DFT results

rev-vdW-DF2 run on low-cristobalite SiO2(101) (single-silanol coverage: 4.9 nm⁻²), band of the O-H stretch of weakly hydrogen-bonded OH bonded to Si (the higher in wavenumber of 2 such; one mode per cell) at the reacting site after the step O-H* + BCl3 → O-BCl2* + HCl, cell area 1.6 nm² (remark: not checked against measurements; the product may have lower forms) finished: surface-normal component of the infrared intensity per cell = 1.3 km/mol